First-principles data

* bare amorphous InGaZnO4, Si atom (bonded to 2 H and 2 I, and to O of the surface) of intact adsorbed SiH2I2, coverage 0.86 per nm²: PBEsol ΔSCF on r2SCAN+rVV10 geometries (remark: not checked against measurements; one small patch, and a learned potential made the glass; at best metastable, as a reacted form is lower) Si 2p3/2 core-electron binding energy shift (ΔCEBE) from Si attached to 2 H and 2 I in an isolated SiH2I2 molecule -0.05 eV
* isolated neutral Ca–Pd diatomic system, lowest electronic state found, head-on collision, by centre-of-mass energy: scalar-relativistic CCSD(T) (remark: not checked against measurements) minimum internuclear distance at a collision energy of 1 eV 1.775 Å, minimum internuclear distance at a collision energy of 3 eV 1.676 Å, minimum internuclear distance at a collision energy of 10 eV 1.499 Å, minimum internuclear distance at a collision energy of 30 eV 1.289 Å, minimum internuclear distance at a collision energy of 100 eV 1.031 Å, minimum internuclear distance at a collision energy of 300 eV 0.808 Å